Ti₄C₃N (No. 221), fluorine-on-nitrogen substitution (F_{N}), on 1 of 4 sublattice sites
functional: GGA-PBE
electronic density of states near the Fermi level (within about 0.4 eV): 0.272 states/eV per atom

Ba₄KCsAs₂Br₄ (No. 44)
functional: PET-OMat-S (machine-learned potential)
formation energy: -1.6 eV/atom

Co-Ni compound CoNi₂ (No. 164)
functional: GGA-PBEsol
volume: 10 Å3/atom

(110) fcc copper surface, 5.0 Å thick layer
functional: revPBE
remark: doubtful
electronic density of states near the Fermi level (within about 0.2 eV): 0.404 states/eV per atom

hafnium titanium silicide (HfTiSi₂) (No. 26), (010) surface, 15.4 Å thick layer
functional: DFT-LDA
electron work function: 4.2 eV

(100) Si₃C₂Ge surface (No. 119), 4.9 Å thick layer
functional: GGA-PBEsol
electronic density of states near the Fermi level (within about 0.2 eV): 0.358 states/eV per atom

HfZrGe2O8 (I-4), neutral Ge vacancy (site 2 of 2), 24-atom cell
functional: GGA-PBEsol
total spin magnetic moment of the cell: 4 μ_B
largest single-site spin moment (m_max): 0.638 μ_B

InBP2 (P3m1)
functional: PET-MAD-S 1.6 (machine-learned potential)
volume: 18 Å3/atom

(100) SnMg₂SiN₄ surface (No. 82), 9.4 Å thick layer
functional: GGA-PBEsol
ionisation energy: 5.2 eV

Hf4Zr2Ni3Pt3Ge6 (Pmm2)
functional: GGA-PBEsol
avg. distance from Hf to its 4 NNs: 2.594 angstrom

MoSeTe (R3m), sheet, 1 layer
functional: r²SCAN
remark: doubtful
electron affinity (EA): 3.4 eV

(110) alpha-calcium surface, 17.4 Å thick layer
functional: GGA-PBEsol
remark: doubtful
mean nearest-neighbour distance: 3.814 angstrom
minimum atomic pair distance r_min: 3.790 angstrom

bismuth monotelluride (No. 164), neutral missing bismuth atom (v_{Bi}) (site 1 of 3), 36-site supercell
functional: PBE+D3(BJ)
average outward relaxation of the first-neighbor shell around the defect: -0.036 angstrom
maximum displacement of a host atom from its unrelaxed position: 0.212 angstrom

orthorhombic tridymite (silica) (No. 20), (110) surface, 4.3 Å thick layer
functional: HSE06@PBE
calculated band gap: 7.3 eV
experimental value: bulk SiO2 (hexagonal, P3121): band gap 8.9 eV (direct)

Cs2PdI6 (I4/mmm), (100) surface, 17.7 Å film
functional: GGA-PBEsol
electron affinity (EA): 5.5 eV

NaGaTe2 (I4/mcm), (101) surface, 10.4 Å film
functional: GGA-PBEsol
electron affinity (EA): 4.0 eV

AlBNP (No. 160), neutral aluminum on the phosphorus site (Al_{P}), vs. pure elements, 28 atoms/cell
functional: PET-OMat-S+D3(BJ) (machine-learned potential)
energy of formation: 4.0 eV

beta-sodium disulfide (No. 194), phosphorus-on-sulfur substitution (P_{S}), on 1 of 16 sublattice sites
functional: GGA-PBE
ΔE_sub: 1.7 eV

Ta-Ni compound TaNi₂, slab cut parallel to the (110) plane, thickness ~11 Å, Ti replacing the outermost Ni atoms
functional: GGA-PBE
calculated band gap: 0.0 eV

FeAu7 (I4/mmm), Cu substituting for Fe, 1 in 4
functional: GGA-PBEsol
ΔE_sub: -0.9 eV

molybdenum trioxide (No. 191)
functional: DFT-LDA
remark: doubtful: it includes the strain energy of another functional's geometry
formation energy: -2.2 eV/atom
experimental value: MoO3 (orthorhombic MoO3 type, Pnma): formation enthalpy -180.3 kcal/mol (298 K)

silicon nitride, slab cut parallel to the (0001) plane, thickness ~7 Å, Sb replacing the outermost N atoms
functional: DFT-LDA
electron affinity (EA): 3.9 eV

Si₃H, ultrathin sheet, Br substituted for the outermost H atoms
functional: HSE06@PBE
ionisation energy: 5.5 eV

antifluorite Li2Se (Fm-3m), As substituting for Se, 1 in 16
functional: GGA-PBE
total spin magnetic moment of the cell: 1 μ_B
largest single-site spin moment (m_max): 0.214 μ_B

strontium hafnium zirconium oxide (Sr₂HfZrO₆) (No. 87)
functional: GGA-PBEsol
remark: doubtful: it includes the strain energy of another functional's geometry
mixing enthalpy with respect to I4/mcm SrZrO₃ and I4/mcm SrHfO₃: -0.021 meV atom⁻¹

Li-Pd-In compound Li₂PdIn (No. 216), (110) surface, 4.5 Å thick layer
functional: GGA-PBEsol
mean nearest-neighbour distance: 2.641 angstrom
slab thickness between the outermost nuclei: 2.907 angstrom
minimum atomic pair distance r_min: 2.583 angstrom

Ru2Pt (Immm), (010) surface, 9.6 Å film
functional: LDA+SOC
remark: doubtful: it includes the strain energy of another functional's geometry
surface energy: 3.4 J/m2

(010) SnPb₂Se₂Te surface (No. 44), 6.2 Å thick layer
functional: HSE06@PBE
electron affinity (EA): 3.1 eV

trigonal platinum dibismuthide (No. 157), palladium-on-platinum substitution (Pd_{Pt}), on 1 of 9 sublattice sites
functional: GGA-PBE
lattice parameter along the a axis: 6.683 angstrom
c-axis lattice parameter: 6.284 angstrom
mean dopant-site bond length (CN = 8): 2.886 angstrom
relative change in volume per atom: -0.258 %

lutetium lanthanum telluride (LuLaTe₆), ultrathin sheet, +2.4% in-plane biaxial strain
functional: revPBE
remark: doubtful
electron work function: 5.2 eV

CdO (F-43m), (110) surface, 10.9 Å film
functional: HSE
ionisation energy: 6.6 eV

hafnium vanadium oxide (HfVO₄) (No. 31), tungsten-on-vanadium substitution (W_{V}), on 1 of 4 sublattice sites
functional: PBE+U
total spin magnetic moment of the cell: 5 μ_B
largest single-site spin moment (m_max): 1.708 μ_B